compound	symmetry	system	functional	result
Sn2STe	R-3m	-	DFT-PBEsol	density 6.077 g/cm³; mean distance to the nearest neighbour 2.954 Å; lattice constant a 4.265 Å; lattice constant c 20.66 Å; mean distance from the Sn site to its 6 nearest neighbours 3.009 Å
L12 PtNi3	#221	-	DFT-PBEsol	density of states within about 0.2 eV of the Fermi level 1.605 states/eV per atom; mean Fermi velocity 2.584 10⁵ m/s; spin polarisation near the Fermi level -62.39 %; shear modulus (Hill average) 104.0 GPa; Young's modulus (Hill average) 272.3 GPa; elastic constant C11 323.6 GPa
ordered CsSnBr0.5Cl2.5	#139	-	DFT-r2SCAN	mean electron mass 0.16 m_e
Zn2PH	#187	at 6 gigapascals	DFT-PBEsol	volume 14.7 Å³/atom